DFT results

Formula & Space group & System & experiment & Theory & Remark & Formation energy [eV per atom] \\
\hline
MoWO6 & P4/mmm & - & - & LDA & - & -2.44 \\
Zr4Nb2CN5 & P-3m1 & - & - & MS2 & doubtful: it includes the strain energy of another functional's geometry & -1.44 \\
trigonal Cr$_{2}$In$_{2}$Tl$_{2}$O$_{7}$ & P$\bar{3}$m1 & - & - & PBE+U & - & -1.49 \\
Na2O & Pn-3m & - & Na2O (Fm-3m): formation enthalpy -99.45 kcal/mol (291 K) & PBE & - & -0.96 \\
rhombohedral InBAsSb & R3m & - & - & PBE+D3(BJ) & - & 0.26 \\
TiTe$_{2}$ & - & free-standing 2D crystal & - & PBEsol & - & -0.65 \\
monoclinic Au$_{2}$AgPt & P2/m & - & - & MACE-MPA-0 (machine-learned potential) & - & 0.00 \\
cubic CoAgK$_{2}$F$_{6}$ & Fm$\bar{3}$m & - & - & PBE & - & -2.08 \\
BaPbZr2O6 & Amm2 & - & - & r2SCAN & doubtful: it includes the strain energy of another functional's geometry & -3.18 \\
Sr2BiNbO6 & I4/m & - & - & PBE & doubtful: it includes the strain energy of another functional's geometry & -2.44 \\
orthorhombic VTiC$_{2}$ & Imma & - & - & SevenNet-l3i5 (machine-learned potential) & - & -0.67 \\
RuPd2NiSi4 & Pm & - & - & revTPSS & doubtful: it includes the strain energy of another functional's geometry & -0.63 \\
tetragonal TiZrPb$_{2}$O$_{6}$ & P4mm & - & - & PBEsol & - & -2.44 \\
orthorhombic HgCdSeTe & Pmm2 & - & - & PET-OMat-S (machine-learned potential) & - & -0.35 \\
trigonal B$_{2}$NP & P3m1 & - & - & r²SCAN+D3(BJ) & - & -0.02 \\
tetragonal CaBa$_{3}$P$_{2}$O & P4/mmm & - & - & PBEsol & - & -1.35 \\
TiZrO4 & R-3m & - & TiZrO4 (Pbcn): formation enthalpy -2024.1 kJ/mol (298 K) & rSCAN & - & -3.41 \\
YIn4N5 & C2/m & - & - & r²SCAN+D3(BJ) & - & -0.42 \\
tetragonal AgAuSb & P4/nmm & - & - & LDA & doubtful: it includes the strain energy of another functional's geometry & 0.03 \\
monoclinic Zn$_{2}$MgO$_{3}$ & Cm & - & - & PBE & - & -1.84 \\
orthorhombic PbZnTa$_{2}$ & Pmmm & - & - & PET-OMat-S (machine-learned potential) & - & 0.43 \\
monoclinic CdNi$_{3}$Ge$_{4}$S$_{8}$ & Pm & - & - & PBE & - & -0.20 \\
rhombohedral ZnCdSeTe & R3m & - & - & MACE-MPA-0 (machine-learned potential) & - & -0.51 \\
trigonal Ta$_{4}$SSe$_{7}$ & P3m1 & - & - & MACE-MPA-0 (machine-learned potential) & doubtful: it includes the strain energy of another functional's geometry & -0.84 \\